First-principles data

Formula; System; Method; Remark; Result
O dangling bond (backed by one Si) with added F near the interface of SiO2 on the polar faces of 4H-SiC; 3.3 Å into the amorphous SiO2 from interface 1, the Si face, (0001), of 4H-SiC against SiO2; HSE06 hybrid DFT; "one site in one model; the passivant doesn't stay bonded at the defect; the defect moves or rebonds away from this site; its depth differs with its charge"; "net spin polarization N↑ − N↓ in charge state 0 2 μ_B; shortest bond length of the F atom, to Si, charge state 0 1.595 angstrom; q_IAO(F), charge state 0 -0.52 e; Hirshfeld spin moment of the O atom carrying the most spin, charge state 0 0.87 μ_B"
V_O + Cl near the interface of a-HfO2 on a-SiO2; 1.2 Å into the amorphous HfO2 from interface 1; HSE06 hybrid DFT; one site in one model; "net spin polarization N↑ − N↓ in charge state 0 1 μ_B; shortest bond length of the Cl atom, to Hf, charge state 0 2.519 angstrom; q_IAO(Cl), charge state 0 -0.27 e; Hirshfeld spin moment of the Hf atom carrying the most spin, charge state 0 0.35 μ_B"
near-interface H_i at the In0.5Ga0.5As(110)/Al2O3 interface; 8.0 Å into the In0.5Ga0.5As from interface 2, the lower (110) face of In0.5Ga0.5As against Al2O3, bonded to 1 As at charge +1, bonded to 1 Ga at charge -1; HSE06 hybrid DFT; "one site in one model; its depth differs with its charge"; "net spin polarization N↑ − N↓ in charge state -1 0.00 μ_B; shortest bond length of the H atom, to Ga, charge state -1 1.646 angstrom; q_IAO(H), charge state -1 -0.18 e"
interstitial H near the interface of HfO2/SiO2 on Si(001); 2.0 Å into the amorphous HfO2 from interface 3, the second interface of SiO2 with HfO2, bonded to 1 O at charge +1, bonded to 2 Hf at charge -1; HSE06 hybrid DFT; "one site in one model; its depth differs with its charge"; "net spin polarization N↑ − N↓ in charge state -1 0.00 μ_B; shortest bond length of the H atom, to Hf, charge state -1 1.979 angstrom; q_IAO(H), charge state -1 -0.35 e"
a Si vacancy with added 3 H near the interface of SiO2 on Si(001) (model 2); 2.7 Å into the Si from interface 1; HSE06 hybrid DFT; one site in one model; net spin polarization N↑ − N↓ in charge state +1 0.00 μ_B
oxygen vacancy near the GeO2/Ge(110) interface; 5.2 Å into the amorphous GeO2 from interface 1, at a site bonded to 2 Ge; HSE06 hybrid DFT; one site in one model; "net spin polarization N↑ − N↓ in charge state +1 1 μ_B; closest Ge–Ge distance across the vacancy at charge +1 4.30 angstrom; Hirshfeld spin moment of the Ge atom carrying the most spin, charge state +1 0.56 μ_B"
interstitially incorporated Ru in amorphous Y2Si2O7; charge +3, mean over cells' lowest sites; r2SCAN meta-GGA; a learned potential made the glass; spin moment of the whole cell (N↑ − N↓) 1 μ_B
vacant O site with 2 N occupying 2 adjacent O sites, near the amorphous HfO2/amorphous InGa3Zn2O8 interface; 0.7 Å into the amorphous InGa3Zn2O8 from interface 1; HSE06 hybrid DFT; "one site in one model; involves a charge at which two N have bonded as N2 or its anion; the defect moves or rebonds away from this site"; net spin polarization N↑ − N↓ in charge state +4 0.00 μ_B
O interstitial near the amorphous Hf0.5Zr0.5O2/amorphous SiO2 interface; 5.8 Å into the amorphous Hf0.5Zr0.5O2 from interface 2, bonded to 2 O at charge +2, bonded to 1 Hf + 2 Zr at charge -2; HSE06 hybrid DFT; "one site in one model; its depth differs with its charge"; "net spin polarization N↑ − N↓ in charge state -1 1 μ_B; shortest bond length of the O atom, to Zr, charge state -1 2.105 angstrom; q_IAO(O), charge state -1 -0.62 e; Hirshfeld spin moment of the O atom carrying the most spin, charge state -1 0.50 μ_B"
an O vacancy near the interface of nitrided SiO2 on Si0.75Ge0.25(110) strained to Si; 3.4 Å into the amorphous SiO2 from interface 1, at a site bonded to 2 Si; HSE06 hybrid DFT; one site in one model; "net spin polarization N↑ − N↓ in charge state 0 0.00 μ_B; closest Si–Si distance across the vacancy at charge 0 2.50 angstrom"
N interstitial near the amorphous Al2O3/amorphous InGaZnO4 interface; 1.1 Å into the amorphous InGaZnO4 from interface 1, bonded to 1 Ga + 2 O at charge +3, bonded to 1 Al + 1 Ga + 1 O + 1 Zn at charge -1; HSE06 hybrid DFT; one site in one model; "net spin polarization N↑ − N↓ in charge state +1 0.00 μ_B; shortest bond length of the N atom, to O, charge state +1 1.190 angstrom; q_IAO(N), charge state +1 -0.18 e"
N-decorated V_O near the interface between amorphous SiO2 and the (-201) face of β-Ga2O3; 1.0 Å into the β-Ga2O3 from interface 1; HSE06 hybrid DFT; one site in one model; "net spin polarization N↑ − N↓ in charge state -1 0.00 μ_B; shortest bond length of the N atom, to Si, charge state -1 1.726 angstrom; q_IAO(N), charge state -1 -0.98 e"
V_O + H near the Al2O3/Ge(001) interface; 0.4 Å into the amorphous Al2O3 from interface 1, the upper (001) face of Ge against Al2O3; HSE06 hybrid DFT; one site in one model; "net spin polarization N↑ − N↓ in charge state +1 0.00 μ_B; shortest bond length of the H atom, to Ge, charge state +1 1.522 angstrom; q_IAO(H), charge state +1 -0.07 e"
substitutional Si on an Al site near the amorphous Al2O3/amorphous SiO2 interface; 1.7 Å into the amorphous Al2O3 from interface 2, at a site bonded to 4 O; HSE06 hybrid DFT; one site in one model; "net spin polarization N↑ − N↓ in charge state -1 0.00 μ_B; shortest bond length of the Si atom, to O, charge state -1 1.644 angstrom; q_IAO(Si), charge state -1 1.17 e"
Si dangling bond (backed by three N) with the Si replaced by As, near the interface of Si3N4 on the polar faces of Al0.25Ga0.75N; 1.0 Å into the amorphous Si3N4 from interface 2, the N face, (000-1), of Al0.25Ga0.75N against Si3N4; HSE06 hybrid DFT; one site in one model; "net spin polarization N↑ − N↓ in charge state -2 0.00 μ_B; shortest bond length of the As atom, to N, charge state -2 1.959 angstrom; q_IAO(As), charge state -2 0.20 e"
silicon vacancy close to the Si(001)/Si4O5N2 interface; 7.7 Å into the Si from interface 1, at a site bonded to 4 Si; HSE06 hybrid DFT; one site in one model; "net spin polarization N↑ − N↓ in charge state -2 0.00 μ_B; closest Si–Si distance across the vacancy at charge -2 2.61 angstrom"
O interstitial near the amorphous ZrO2/amorphous Al2O3 interface; 0.2 Å into the amorphous Al2O3 from interface 2, bonded to 1 Al + 1 O + 2 Zr at charge 0, bonded to 2 Al + 1 Zr at charge -2; HSE06 hybrid DFT; "one site in one model; the defect moves or rebonds away from this site; its depth differs with its charge"; "net spin polarization N↑ − N↓ in charge state -2 0.00 μ_B; shortest bond length of the O atom, to Al, charge state -2 1.776 angstrom; q_IAO(O), charge state -2 -0.88 e"
Zn interstitial near the amorphous HfO2/amorphous In3GaZn2O8 interface; 3.9 Å into the amorphous HfO2 from interface 2, bonded to 5 O at charge +2; HSE06 hybrid DFT; one site in one model; "net spin polarization N↑ − N↓ in charge state +2 0.00 μ_B; shortest bond length of the Zn atom, to O, charge state +2 1.911 angstrom; q_IAO(Zn), charge state +2 1.53 e"